[r²SCAN] RuO2 [P42/mnm], B migration by the interstitial mechanism (remark: not checked against measurements; run without spin, though r2SCAN would give the crystal moments): migration barrier for diffusion in three dimensions (without zero-point energy) = 2.54 eV, migration barrier for diffusion in three dimensions (with zero-point energy) = 2.49 eV